DFT results

We ran HSE06+SOC on perovskite strontium tantalum oxynitride [I4/mcm] and found that its thermopower S (undoped, T = 900 K) is -78 μV K⁻¹.
When La₄O₄Se₃ [Amm2] is calculated with r2SCAN+SOC, the Seebeck coefficient Sb of the undoped material at 900 K is 168 μV K⁻¹.
When Ba₂Ca₂Sb₂S [I4/mmm] is calculated with r2SCAN+SOC (remark: The undoped crystal's own electrons and holes change the coefficient by 10 μV/K or more up to 10¹⁸ per cm³ at 900 K, and the second set's often at heavier doping and lower temperature too. Those values hang on the gap, and on giving electrons and holes the same relaxation time. r2SCAN usually makes a gap too narrow. HSE06 gives these bands a gap of 0.88 eV), the thermopower S (undoped, T = 300 K) is -85 μV K⁻¹ and the thermopower S (undoped, T = 600 K) is -113 μV K⁻¹.
We ran HSE06+SOC on Ba2Ge [Pnma] and found that its thermopower S (undoped, T = 900 K) is -45 μV K⁻¹.
We ran r2SCAN+SOC on SrIrIn₄ [Pmma] (remark: The undoped crystal's own electrons and holes change the coefficient by 10 μV/K or more up to 10²¹ per cm³ at 300 K, up to 10²¹ at 600 K and up to 10²¹ at 900 K, and the second set's often at heavier doping and lower temperature too. Those values hang on the overlap, and on giving electrons and holes the same relaxation time) and found that its Seebeck coefficient along a at zero doping and T = 300 K is 7 μV K⁻¹, its Seebeck coefficient along a at zero doping and T = 600 K is 19 μV K⁻¹, its Seebeck coefficient along a at zero doping and T = 900 K is 26 μV K⁻¹, its Seebeck coefficient Sb of the undoped material at room temperature is 0 μV K⁻¹, its Seebeck coefficient Sb of the undoped material at 600 K is 1 μV K⁻¹ and its Seebeck coefficient Sb of the undoped material at 900 K is 3 μV K⁻¹.
We ran HSE06+SOC on LaTeF [P6₃/mmc] and found that its thermopower S (undoped, T = 600 K) is -393 μV K⁻¹.
We ran r2SCAN+SOC on Cs2GeSe4 [C2/m] and found that its thermopower S (undoped, T = 900 K) is 259 μV K⁻¹.
We ran r2SCAN+SOC on CdGa₄As₄Se [R3m] (remark: The undoped crystal's own electrons and holes change the coefficient by 10 μV/K or more up to 10¹⁸ per cm³ at 900 K, and the second set's often at heavier doping and lower temperature too. Those values hang on the gap, and on giving electrons and holes the same relaxation time. r2SCAN usually makes a gap too narrow. HSE06 gives these bands a gap of 1.04 eV) and found that its Seebeck coefficient along a at zero doping and T = 300 K is -714 μV K⁻¹ and its thermopower S (undoped, c direction, 300 K) is -1083 μV K⁻¹.
We ran HSE06+SOC on Ca₃Cu₂Zn₂P₄ [P-3m1] and found that its Seebeck coefficient along a at zero doping and T = 300 K is 643 μV K⁻¹ and its thermopower S (undoped, c direction, 300 K) is -810 μV K⁻¹.
When Ba₂CaBi₂ [Cmc2₁] is calculated with HSE06+SOC, the Seebeck coefficient along a at zero doping and T = 600 K is -476 μV K⁻¹, the Seebeck coefficient along a at zero doping and T = 900 K is -344 μV K⁻¹, the Seebeck coefficient Sb of the undoped material at 600 K is -554 μV K⁻¹, the Seebeck coefficient Sb of the undoped material at 900 K is -356 μV K⁻¹, the thermopower S (undoped, c direction, 600 K) is -48 μV K⁻¹ and the thermopower S (undoped, c direction, 900 K) is -180 μV K⁻¹.
We ran r2SCAN+SOC on Ruddlesden-Popper Ba₃Zr₂S₇ [I4/mmm] (remark: The undoped crystal's own electrons and holes change the coefficient by 10 μV/K or more up to 10¹⁸ per cm³ at 600 K and up to 10¹⁹ at 900 K, and the second set's often at heavier doping and lower temperature too. Those values, of which some even have their sign reversed, hang on the gap, and on giving electrons and holes the same relaxation time. r2SCAN usually makes a gap too narrow. HSE06 gives these bands a gap of 1.24 eV) and found that its thermopower S (undoped, T = 600 K) is -528 μV K⁻¹ and its thermopower S (undoped, T = 900 K) is -374 μV K⁻¹.
We ran r2SCAN+SOC on Ba₂TeSe₃ [Immm] (remark: The undoped crystal's own electrons and holes change the coefficient by 10 μV/K or more up to 10²¹ per cm³ at 300 K, up to 10²¹ at 600 K and up to 10²¹ at 900 K, and the second set's often at heavier doping and lower temperature too. Those values, of which some even have their sign reversed, hang on the overlap, and on giving electrons and holes the same relaxation time. r2SCAN can close a real gap. HSE06 gives these bands no gap) and found that its thermopower S (undoped, T = 300 K) is -1 μV K⁻¹.
When InAsTe₃ [P2₁/m] is calculated with r2SCAN+SOC (remark: The undoped crystal's own electrons and holes change the coefficient by 10 μV/K or more up to 10²⁰ per cm³ at 300 K, up to 10²¹ at 600 K and up to 10²¹ at 900 K, and the second set's often at heavier doping and lower temperature too. Those values, of which some even have their sign reversed, hang on the overlap, and on giving electrons and holes the same relaxation time. r2SCAN can close a real gap. HSE06 gives these bands a gap of 0.09 eV), the undoped Seebeck coefficient along the third-best conducting direction at 900 K is 14 μV K⁻¹.
When Sb₂Se₂S [R-3m] is calculated with r2SCAN+SOC (remark: The undoped crystal's own electrons and holes change the coefficient by 10 μV/K or more up to 10¹⁸ per cm³ at 300 K, up to 10¹⁹ at 600 K and up to 10²⁰ at 900 K, and the second set's often at heavier doping and lower temperature too. Those values hang on the gap, and on giving electrons and holes the same relaxation time. r2SCAN usually makes a gap too narrow. HSE06 gives these bands a gap of 0.18 eV), the Seebeck coefficient along a at zero doping and T = 600 K is -26 μV K⁻¹ and the Seebeck coefficient along a at zero doping and T = 900 K is -9 μV K⁻¹.
We ran HSE06+SOC on YWC₂ [Pnma] and found that its thermopower S (undoped, T = 300 K) is 0 μV K⁻¹, its thermopower S (undoped, T = 600 K) is 1 μV K⁻¹ and its thermopower S (undoped, T = 900 K) is 0 μV K⁻¹.
We ran HSE06+SOC on Ti₃Pt₄Sb₄ [I-42m] and found that its Seebeck coefficient along a at zero doping and T = 600 K is 309 μV K⁻¹, its Seebeck coefficient along a at zero doping and T = 900 K is 153 μV K⁻¹, its thermopower S (undoped, c direction, 600 K) is -151 μV K⁻¹ and its thermopower S (undoped, c direction, 900 K) is 0 μV K⁻¹.
When La₂Ti₂O₅Se₂ [C2/m] is calculated with r2SCAN+SOC (remark: The undoped crystal's own electrons and holes change the coefficient by 10 μV/K or more up to 10¹⁸ per cm³ at 900 K, and the second set's often at heavier doping and lower temperature too. Those values hang on the gap, and on giving electrons and holes the same relaxation time. r2SCAN usually makes a gap too narrow. HSE06 gives these bands a gap of 1.50 eV), the undoped Seebeck coefficient along the third-best conducting direction at 900 K is 136 μV K⁻¹.
We ran HSE06+SOC on BaHgS₂ [Pmc2₁] and found that its Seebeck coefficient along a at zero doping and T = 900 K is -834 μV K⁻¹, its Seebeck coefficient Sb of the undoped material at 900 K is -916 μV K⁻¹ and its thermopower S (undoped, c direction, 900 K) is -520 μV K⁻¹.
We ran r2SCAN+SOC on AlSiP [R3m] and found that its thermopower S (undoped, T = 600 K) is -384 μV K⁻¹.
We ran r2SCAN+SOC on Cu₉SbAs₂S₁₂ [I-42m] (remark: The undoped crystal's own electrons and holes change the coefficient by 10 μV/K or more up to 10²⁰ per cm³ at 300 K, up to 10²⁰ at 600 K and up to 10²¹ at 900 K, and the second set's often at heavier doping and lower temperature too. Those values hang on the overlap, and on giving electrons and holes the same relaxation time. r2SCAN can close a real gap. HSE06 gives these bands a gap of 0.62 eV) and found that its Seebeck coefficient along a at zero doping and T = 600 K is 6 μV K⁻¹ and its Seebeck coefficient along a at zero doping and T = 900 K is 4 μV K⁻¹.
We ran HSE06+SOC on ScInSe₂ [R-3m] and found that its thermopower S (undoped, T = 300 K) is 464 μV K⁻¹ and its thermopower S (undoped, T = 600 K) is 224 μV K⁻¹.
We ran HSE06+SOC on Ba3Bi2MgO9 [P-3m1] and found that its Seebeck coefficient along a at zero doping and T = 600 K is -487 μV K⁻¹, its Seebeck coefficient along a at zero doping and T = 900 K is -318 μV K⁻¹, its thermopower S (undoped, c direction, 600 K) is -529 μV K⁻¹ and its thermopower S (undoped, c direction, 900 K) is -343 μV K⁻¹.
We ran r2SCAN+SOC on lead cyanamide (PbCN₂) [Pnma] and found that its Seebeck coefficient along a at zero doping and T = 900 K is 105 μV K⁻¹, its Seebeck coefficient Sb of the undoped material at 900 K is -548 μV K⁻¹ and its thermopower S (undoped, c direction, 900 K) is -634 μV K⁻¹.
When β-HgS [F-43m] is calculated with HSE06+SOC, the thermopower S (undoped, T = 300 K) is -481 μV K⁻¹, the thermopower S (undoped, T = 600 K) is -217 μV K⁻¹ and the thermopower S (undoped, T = 900 K) is -137 μV K⁻¹.
When YAgSeS [P21] is calculated with HSE06+SOC, the thermopower S (undoped, best-conducting direction, 900 K) is -388 μV K⁻¹ and the undoped Seebeck coefficient along the third-best conducting direction at 900 K is -80 μV K⁻¹.
When WMo₂Te₆ [P3m1] is calculated with r2SCAN+SOC (remark: The undoped crystal's own electrons and holes change the coefficient by 10 μV/K or more up to 10¹⁸ per cm³ at 600 K and up to 10¹⁹ at 900 K, and the second set's often at heavier doping and lower temperature too. Those values hang on the gap, and on giving electrons and holes the same relaxation time. r2SCAN usually makes a gap too narrow. HSE06 gives these bands a gap of 0.87 eV), the Seebeck coefficient along a at zero doping and T = 300 K is 230 μV K⁻¹, the thermopower S (undoped, c direction, 300 K) is -1360 μV K⁻¹, the thermopower S (undoped, c direction, 600 K) is -800 μV K⁻¹ and the thermopower S (undoped, c direction, 900 K) is -611 μV K⁻¹.
We ran HSE06+SOC on molybdenum ditelluride (MoTe₂) [P-6m2] and found that its thermopower S (undoped, c direction, 600 K) is -1038 μV K⁻¹ and its thermopower S (undoped, c direction, 900 K) is -782 μV K⁻¹.
When SrZnSb₂ [Pnma] is calculated with r2SCAN+SOC (remark: The undoped crystal's own electrons and holes change the coefficient by 10 μV/K or more up to 10²⁰ per cm³ at 300 K, up to 10²⁰ at 600 K and up to 10²¹ at 900 K, and the second set's often at heavier doping and lower temperature too. Those values, of which some even have their sign reversed, hang on the overlap, and on giving electrons and holes the same relaxation time. r2SCAN can close a real gap), the thermopower S (undoped, c direction, 300 K) is 77 μV K⁻¹, the thermopower S (undoped, c direction, 600 K) is 30 μV K⁻¹ and the thermopower S (undoped, c direction, 900 K) is -22 μV K⁻¹.
We ran HSE06+SOC on BaAgVS₄ [P2₁/m] and found that its thermopower S (undoped, best-conducting direction, 900 K) is 401 μV K⁻¹ and its Seebeck coefficient α without doping (second most conductive axis, T = 900 K) is 456 μV K⁻¹.
We ran r2SCAN+SOC on Ba₂Cu₂O₅ [Pna2₁] (remark: The undoped crystal's own electrons and holes change the coefficient by 10 μV/K or more up to 10¹⁹ per cm³ at 900 K, and the second set's often at heavier doping and lower temperature too. Those values, of which some even have their sign reversed, hang on the gap, and on giving electrons and holes the same relaxation time. r2SCAN usually makes a gap too narrow; The holes are so heavy that they may hop rather than move in bands, which the calculation assumes) and found that its thermopower S (undoped, T = 600 K) is -570 μV K⁻¹.
We ran HSE06+SOC on Cu₂ZrTeSeS [C2/m] and found that its thermopower S (undoped, T = 300 K) is 551 μV K⁻¹.
We ran HSE06+SOC on Bi4SnS7 [P-3m1] and found that its thermopower S (undoped, c direction, 300 K) is 362 μV K⁻¹, its thermopower S (undoped, c direction, 600 K) is 299 μV K⁻¹ and its thermopower S (undoped, c direction, 900 K) is 306 μV K⁻¹.